Sr₂CuSn₆ [Amm2] by r2SCAN+rVV10, with faces that a learned potential relaxed and DFT didn't → E_form of a 5 nm particle from MLFF-relaxed slabs not re-relaxed in DFT -0.247 eV/atom
Hf₃CuGa₃ [C2/m] by r2SCAN+rVV10, with faces that a learned potential relaxed and DFT didn't → E_form of a 5 nm particle from MLFF-relaxed slabs not re-relaxed in DFT -0.264 eV/atom
SrAu₂Ge₂ [I4/mmm] by r2SCAN, with faces that a learned potential relaxed and DFT didn't → E_form of a 5 nm particle from MLFF-relaxed slabs not re-relaxed in DFT -0.355 eV/atom
C40 NbSi₂ by r2SCAN, with faces that a learned potential relaxed and DFT didn't → E_form of a 5 nm particle from MLFF-relaxed slabs not re-relaxed in DFT -0.265 eV/atom